reaction H2O + Si(GeH3)2(OSiH3)2 → Si(OH)(GeH3)(OSiH3)2 + GeH4 in aqueous solution, undissociated solutes at 1 mol L⁻¹ in pure water, no explicit solvent molecules
functional: DLPNO-CCSD(T)/CBS//B3LYP-D4 plus ωB97M-V/SMD solvation
remark: checked against only a few measurements
reaction Gibbs energy Δ_rG at 25 °C: -106.2 kJ mol⁻¹

reaction H2O2 + Si(OH)(GeH3)3 → H2O + Si(OH)(GeH3)2(OGeH3) in aqueous solution, undissociated solutes at 1 mol L⁻¹ in pure water, no explicit solvent molecules
functional: ωB97M-V/C-PCM//B3LYP-D4
remark: checked against only a few measurements
reaction Gibbs energy Δ_rG at 25 °C: -443.7 kJ mol⁻¹

reaction in water with H2O and Hf(OH)3(NHHf(OH)3) as reactants and Hf(OH)3(NH2) and Hf(OH)4 as products, undissociated solutes at 1 mol L⁻¹ in pure water, no explicit solvent molecules
functional: ωB97M-V/C-PCM//B3LYP-D4
remark: checked against only a few measurements
reaction Gibbs energy Δ_rG at 25 °C: -39.7 kJ mol⁻¹

the aqueous reaction Si(CH3)(NH2)2(NHSiH3) + HF → SiF(CH3)(NH2)2 + SiH3(NH2), undissociated molecules at 1 mol/L in pure water, no explicit solvent
functional: PBE0-D3(BJ)/SMD//B3LYP-D4
remark: checked against only a few measurements; the continuum hydrates HF too weakly
reaction Gibbs energy Δ_rG at 25 °C: -81.7 kJ mol⁻¹